At the BEEF-vdW on rev-vdW-DF2 geometries level, an ordered monolayer of the phosphonic acid C12H27O3P (R-PO(OH)2 → RPO3* + H2, R = dodecyl) on bare Cu(100) (5.26 molecules per nm², 2 per cell) (remark: not checked against measurements) shows an energy of reaction per attached molecule starting from the unfunctionalised substrate and the gas (negative if downhill) of -0.34 eV and a bare-surface work function Φ_0 of 4.73 eV. According to r²SCAN+rVV10 on rev-vdW-DF2 geometries, an ordered monolayer of the carboxylic acid C19H38O2 (R-COOH → RCOO* + H*, R = octadecyl, H* on a surface anion) on bare monoclinic HfO2(-111) substrate (4.58 molecules per nm², 2 per cell) (remark: not checked against measurements) has an energy of reaction per attached molecule starting from the unfunctionalised substrate and the gas (negative if downhill) of -3.76 eV. According to BEEF-vdW on rev-vdW-DF2 geometries, an ordered monolayer of the thiol C6H6S (R-SH → RS* + ½ H2, R = phenyl) on bare TiN(100) surface (3.74 molecules per nm², 1 per cell) (remark: not checked against measurements) has an energy of reaction per attached molecule starting from the unfunctionalised substrate and the gas (negative if downhill) of -1.18 eV and a bare-surface work function Φ_0 of 3.15 eV. At the optB88-vdW on rev-vdW-DF2 geometries level, an ordered monolayer of the phosphonic acid C4H11O3P (R-PO(OH)2 → RPO3* + H2, R = butyl) on (0001) face of bare ruthenium (3.97 molecules per nm², 1 per cell) (remark: not checked against measurements) shows an energy of reaction per attached molecule starting from the unfunctionalised substrate and the gas (negative if downhill) of -2.42 eV. According to BEEF-vdW on rev-vdW-DF2 geometries, an ordered monolayer of the phosphonic acid C8H19O3P (R-PO(OH)2 → RPO3H* + ½ H2, R = octyl) on bare Co(0001) (3.81 molecules per nm², 1 per cell) (remark: not checked against measurements) has an energy of reaction per attached molecule starting from the unfunctionalised substrate and the gas (negative if downhill) of -1.49 eV and a bare-surface work function Φ_0 of 5.14 eV. At the r²SCAN+rVV10 on rev-vdW-DF2 geometries level, an ordered monolayer of the phosphonic acid C2H7O3P (R-PO(OH)2 → RPO3H* + H*, R = ethyl, H* on a surface anion) on bare α-Al2O3(0001) (2.56 molecules per nm², 1 per cell) (remark: not checked against measurements; protons moved, so the layer isn't quite the equation's product; includes a rearrangement of the surface) shows an energy of reaction per attached molecule starting from the unfunctionalised substrate and the gas (negative if downhill) of -4.83 eV. According to optB88-vdW on rev-vdW-DF2 geometries, an ordered monolayer of the thiol C4H10S (R-SH → RS* + ½ H2, R = butyl) on (110) face of bare molybdenum (4.77 molecules per nm², 1 per cell) (remark: not checked against measurements) has an energy of reaction per attached molecule starting from the unfunctionalised substrate and the gas (negative if downhill) of -2.71 eV. According to r²SCAN+rVV10 on rev-vdW-DF2 geometries, an ordered monolayer of the carboxylic acid C12H24O2 (R-COOH → RCOO* + ½ H2, R = undecyl) on (110) face of bare tungsten (3.54 molecules per nm², 1 per cell) (remark: not checked against measurements; a carboxylate has bent over, and binds through its carbon too) has an energy of reaction per attached molecule starting from the unfunctionalised substrate and the gas (negative if downhill) of -3.26 eV. At the r²SCAN+rVV10 on rev-vdW-DF2 geometries level, an ordered monolayer of the sulfonic acid C12H26O3S (R-SO3H → RSO3* + H*, R = dodecyl, H* on a surface anion) on bare anatase TiO2(101) (5.17 molecules per nm², 2 per cell) (remark: not checked against measurements) shows an energy of reaction per attached molecule starting from the unfunctionalised substrate and the gas (negative if downhill) of -2.58 eV. According to BEEF-vdW on rev-vdW-DF2 geometries, an ordered monolayer of the thiol C4H10S (R-SH → RS* + ½ H2, R = butyl) on (111) face of bare gold (3.92 molecules per nm², 2 per cell) (remark: not checked against measurements; without the metal adatoms that real thiolates bind; without the herringbone reconstruction) has an energy of reaction per attached molecule starting from the unfunctionalised substrate and the gas (negative if downhill) of -0.33 eV. At the optB88-vdW on rev-vdW-DF2 geometries level, an ordered monolayer of the alkyne C8H6 (Si-H* + R-C≡CH → Si-CH=CHR*, R = phenyl) on H–Si(111) (one H on each surface Si) (5.21 molecules per nm², 2 per cell) (remark: not checked against measurements) shows an energy of reaction per attached molecule starting from the unfunctionalised substrate and the gas (negative if downhill) of -2.44 eV. According to optB88-vdW on rev-vdW-DF2 geometries, an ordered monolayer of the amine C18H39N (R-NH2 → RNH2*, R = octadecyl) on bare monoclinic WO3(001) substrate (3.69 molecules per nm², 2 per cell) (remark: not checked against measurements) has an energy of reaction per attached molecule starting from the unfunctionalised substrate and the gas (negative if downhill) of -3.68 eV.